Within transition-state theory on rev-vdW-DF2//r²SCAN+rVV10, the reaction [C6H6N]* + Mo(MeCp)(CO)2(NO) → [C6H6N]Mo(MeCp)(CO)(NO)* + CO (Mo(MeCp)(CO)2(NO) = dicarbonyl(methylcyclopentadienyl)(nitrosyl)molybdenum) at a full inhibitor layer of aniline (bound by aniline → C6H6N* + ½ H2; 4.5 per nm²) on bare TiN(100) surface (A = 1.78 nm², P = 10 Pa) (remark: not checked against measurements; from a constrained structure, not a true saddle; its electronic state is in doubt; the final products' energy is unknown; with estimated vibrations) is found to have a log₁₀ of the net reaction rate per surface site (s⁻¹) at 150 °C, side reactions ignored of -52.4, a log₁₀ of the net reaction rate per surface site (s⁻¹) at 250 °C, side reactions ignored of -43.0 and a log₁₀ of the net reaction rate per surface site (s⁻¹) at 350 °C, side reactions ignored of -36.7.

Within transition-state theory on HSE06-D3(BJ)//r²SCAN+rVV10, the reaction O-H* + Cu(dmap)2 → O-Cu(dmap)* + Hdmap (Cu(dmap)2 = bis(1-dimethylamino-2-propoxo)copper) at a full inhibitor layer of (dimethylamino)trimethylsilane (bound by SiMe3(NMe2) + H* → SiC3H9* + C2H7N; 2.8 per nm²), less one molecule per cell, on amorphous SiO2 with 4.1 OH per nm² (1.45 nm² cell, gas at 10 Pa) (remark: not checked against measurements; an unconfirmed saddle; one patch of a glass that a learned potential made; the slab has a lower form; with estimated vibrations) is found to have a log₁₀ of the net reaction rate per surface site (s⁻¹) at 150 °C, side reactions ignored of -1.9, a log₁₀ of the net reaction rate per surface site (s⁻¹) at 250 °C, side reactions ignored of -2.2 and a log₁₀ of the net reaction rate per surface site (s⁻¹) at 350 °C, side reactions ignored of -2.3.

Within transition-state theory on rev-vdW-DF2//r²SCAN+rVV10, the reaction O-H* + Hf(NMe2)4 → O-Hf(NMe2)3* + HNMe2 (Hf(NMe2)4 = tetrakis(dimethylamido)hafnium) at a full inhibitor layer of phenylphosphonic acid (bound by PhPO3H2 + OH* → PC6H5O3* + H* + H2O; 3.3 per nm²), less one molecule per cell, on amorphous HfO₂ with 6.7 OH/nm² (A = 1.19 nm², P = 10 Pa) (remark: not checked against measurements; one patch of a glass that a learned potential made; with estimated vibrations) is found to have a log₁₀ of the net reaction rate per surface site (s⁻¹) at 150 °C, side reactions ignored of -4.5, a log₁₀ of the net reaction rate per surface site (s⁻¹) at 250 °C, side reactions ignored of -4.7 and a log₁₀ of the net reaction rate per surface site (s⁻¹) at 350 °C, side reactions ignored of -4.8.

The reaction MoCl5 → MoCl4* + Cl* at a full inhibitor layer of pinacolborane (bound by HBpin → BC6H12O2* + ½ H2; 2.7 per nm²) on bare W(110) surface (A = 1.48 nm², P = 10 Pa) was studied in transition-state theory on rev-vdW-DF2//r²SCAN+rVV10 (remark: not checked against measurements; each molecule is taken to wait as the bound ion; from a constrained structure, not a true saddle; its electronic state is in doubt; the adsorbed precursor is ionized, so this holds only at about one per cell; the inhibitors move aside, over an unknown barrier; the rate leaves out the wait in a deeper state, so may be far too fast; the top may be a constrained point on the way into the layer; with estimated vibrations), where its log₁₀ of the net reaction rate per surface site (s⁻¹) at 250 °C, side reactions ignored equals -0.5, its log₁₀ of the net reaction rate per surface site (s⁻¹) at 400 °C, side reactions ignored equals 1.9 and its log₁₀ of the net reaction rate per surface site (s⁻¹) at 550 °C, side reactions ignored equals 1.5.

Within transition-state theory on r²SCAN+rVV10, the reaction CoCp2 → C10H9Co* + H* (by C-H scission; CoCp2 = bis(cyclopentadienyl)cobalt) at a full inhibitor layer of acetylacetone (enol) (bound by Hacac → C5H7O2* + ½ H2; 2.5 per nm²) on bare Ru(0001) surface (A = 1.57 nm², P = 10 Pa) (remark: not checked against measurements; an unconfirmed saddle; assumes that the H is carried off; the inhibitors move aside, over an unknown barrier; with estimated vibrations) is found to have a log₁₀ of the net reaction rate per surface site (s⁻¹) at 150 °C, side reactions ignored of 0.5, a log₁₀ of the net reaction rate per surface site (s⁻¹) at 250 °C, side reactions ignored of 0.2 and a log₁₀ of the net reaction rate per surface site (s⁻¹) at 350 °C, side reactions ignored of 0.1.

Within transition-state theory on rev-vdW-DF2//r²SCAN+rVV10, the reaction Ru(EtCp)2 → Ru(EtCp)* + EtCp* (Ru(EtCp)2 = bis(ethylcyclopentadienyl)ruthenium) at a full inhibitor layer of butyltrihydroxysilane (bound by Si(nBu)(OH)3 → SiC4H11O3* + ½ H2; 5.4 per nm²), less one molecule per cell, on bare Cu(111) surface (A = 1.48 nm², P = 10 Pa) (remark: not checked against measurements; a surface atom is drawn up, over an unknown barrier; from a constrained structure, not a true saddle; the final products' energy is unknown; the inhibitors move aside, over an unknown barrier; the reference layer relaxed to a lower form; with estimated vibrations) is found to have a log₁₀ of the net reaction rate per surface site (s⁻¹) at 150 °C, side reactions ignored of -42.4, a log₁₀ of the net reaction rate per surface site (s⁻¹) at 250 °C, side reactions ignored of -34.4 and a log₁₀ of the net reaction rate per surface site (s⁻¹) at 350 °C, side reactions ignored of -28.9.

Within transition-state theory on r²SCAN+rVV10, the reaction N-H* + RuO4 → N-RuO3(OH)* on 2×1 reconstruction of Si(100) with one NH₂ and one H coadsorbed on each dimer and NH₂ at the same end of every dimer in a row (A = 1.18 nm², P = 10 Pa) (remark: this method missed its lab check on sticking probabilities; a lower, reacted state exists; an electron probably moves on adsorption; the product can fall back, so it assumes a further step that takes 1 s; with estimated vibrations) is found to have a log₁₀ of the net reaction rate per surface site (s⁻¹) at 150 °C, side reactions ignored of -16.9, a log₁₀ of the net reaction rate per surface site (s⁻¹) at 250 °C, side reactions ignored of -16.2, a log₁₀ of the net reaction rate per surface site (s⁻¹) at 350 °C, side reactions ignored of -15.7 and a log₁₀ of the net reaction rate per surface site (s⁻¹) at 450 °C, side reactions ignored of -15.4.